{"compound": "monoclinic HfO2", "system": "complex of a N substitutional on O and a Zr substitutional on Hf (NO–ZrHf), charge +2, spin 1/2, on the O site with 3 Hf at a mean 2.08 Å, about C1 symmetry, nucleus: Zr with 6 O at 2.04 to 2.28 Å and 1 N at 2.15 Å, part of the defect, 2.15 Å from the atom with the most spin", "method": "r2SCAN on HSE06 geometries", "quadrupolar coupling constant of ⁹¹Zr [MHz]": 44.6, "integrated spin magnetization in the atom's Voronoi volume [electrons]": -0.008}
{"compound": "ordered Hf0.5Zr0.5O2", "space_group": "#7", "system": "complex of a Si substitutional on Hf and a W substitutional on Hf (SiHf–WHf), polar orthorhombic phase, Hf and Zr in alternate (001) planes, charge 0, spin 1, about C1 symmetry, nucleus: Zr with 7 O at 2.06 to 2.26 Å, 3.35 Å from the atom with the most spin", "method": "r2SCAN on HSE06 geometries", "remark": "not checked against measurements", "quadrupolar coupling constant of ⁹¹Zr [MHz]": -19.1}
{"compound": "wurtzite AlN", "system": "complex of a Zr substitutional on Al and a missing Al atom (ZrAl–VAl), charge +1, spin 3/2, about Cs symmetry, nucleus: Zr with 5 N at 1.96 to 2.93 Å, part of the defect, 4.45 Å from the atom with the most spin", "method": "DD-PBE0 on HSE06 geometries", "remark": "the ground state is unsure", "quadrupolar coupling constant of ⁹¹Zr [MHz]": -29.8, "integrated spin magnetization in the atom's Voronoi volume [electrons]": -0.006}
{"compound": "m-ZrO2", "system": "complex of a Cl substitutional on O and the O self-interstitial (Cl_O–O_i), charge -2, spin 1/2, on the O site with 3 Zr at a mean 2.09 Å, about C1 symmetry, nucleus: Zr with 7 O at 2.05 to 2.28 Å, 5.63 Å from the atom with the most spin", "method": "hybrid DFT (HSE06)", "remark": "not checked against measurements", "quadrupolar coupling constant of ⁹¹Zr [MHz]": -24.3, "quadrupole asymmetry parameter": 0.06}
{"compound": "hexagonal La2O3", "space_group": "P-3m1", "system": "N on O's site next to Zr on La's site, charge +3, spin 1/2, on the O site with 4 La at a mean 2.39 Å, about C1 symmetry, nucleus: Zr with 5 O at 2.08 to 2.17 Å and 1 N at 2.25 Å, part of the defect, 2.25 Å from the atom with the most spin", "method": "r2SCAN on HSE06 geometries", "quadrupolar coupling constant of ⁹¹Zr [MHz]": -34.6, "integrated spin magnetization in the atom's Voronoi volume [electrons]": -0.003}
{"compound": "tetragonal ZrSiO4", "space_group": "#141", "system": "complex of a F substitutional on O and a N substitutional on O (FO–NO), charge +1, spin 1/2, about Cs symmetry, nucleus: Zr with 6 O at 2.05 to 2.25 Å, 1 N at 2.30 Å and 1 F at 2.34 Å, 2.3 Å from the atom with the most spin", "method": "PBEsol on HSE06 geometries", "quadrupolar coupling constant of ⁹¹Zr [MHz]": -44.4, "integrated spin magnetization in the atom's Voronoi volume [electrons]": -0.013}
{"compound": "cubic diamond (C)", "system": "substitutional Zr (ZrC), charge -1, spin 1/2, about D2d symmetry, nucleus: Zr with 12 C at 1.93 to 2.60 Å, part of the defect and with the most spin", "method": "DD-PBE0 on HSE06 geometries", "remark": "not checked against measurements", "quadrupolar coupling constant of ⁹¹Zr [MHz]": -20.8}
{"compound": "alpha-quartz SiO2", "space_group": "P3221", "system": "S on O's site next to Zr on Si's site, charge +1, spin 1/2, about C1 symmetry, nucleus: Zr with 5 O at 1.90 to 2.57 Å and 1 S at 2.75 Å, part of the defect, 2.75 Å from the atom with the most spin", "method": "DD-PBE0 on HSE06 geometries", "quadrupolar coupling constant of ⁹¹Zr [MHz]": -81.0, "integrated spin magnetization in the atom's Voronoi volume [electrons]": -0.011}